Calculated properties

At the rev-vdW-DF2 level, Al(C₂H₅)₃* on Al-terminated Al₃Ti(110) precovered by CH₃* at 7.1 nm⁻² (1.4 nm² cell) (remark: it may split as it lands; the layer has a lower arrangement that the search missed; the search may have missed a lower arrangement of the layer; the layer is metastable) shows a work function change on adsorption of 0.17 eV and a highest harmonic wavenumber of the adsorbate of 2985 cm-1.

According to r2SCAN+rVV10, C₂H₄ adsorbate on the clean (0001) surface of titanium (coverage 0.84 per nm², intact) (remark: the slab's magnetism is unchecked; the slab's magnetism is probably much exaggerated; at best metastable, as a reacted form is lower in r2SCAN+rVV10) has a work function change on adsorption of -0.27 eV and a magnitude of the adsorbate's Hirshfeld spin moment of 0.26 μB.